First-principles data

3-atom copper nucleus on the clean RuO2(110) surface, not reacted with the substrate; r2SCAN+rVV10 (remark: this method missed its lab check; the slab's magnetism may be an artefact); energy of the heaped or upright form less the flat-lying form: 0.44 eV
a 4-atom W cluster on bare CoSi2(111), ending in a Si-Co-Si trilayer, unreacted with the surface; RPBE (remark: the same calculation in r2SCAN+rVV10 missed its lab check; rests on an intact structure that is metastable against reacting with the surface; the flat form isn't level); energy of the heaped or upright form less the flat-lying form: -0.34 eV